Simulation summary

Compound & Space group & Case & Functional & Strain energy [meV per atom] & avg. in-plane stress (+ = tension) [GPa] \\
\hline
GaAl$_2$In$_3$Sb$_6$ & P31m & -0.75% biaxial strain in the (0001) plane & SevenNet-0 (machine-learned potential) & 0.717 & -0.452 \\